With r2SCAN+U, we obtain for Fe4YBaO8 (space group #1) (remark: the magnetic order is undecided) a magnetic moment of 0.00 μ_B/atom.
Calculations on MgCdBF7 (space group #148) with r2SCAN+rVV10 yield a magnetic moment of 0.00 μ_B/atom.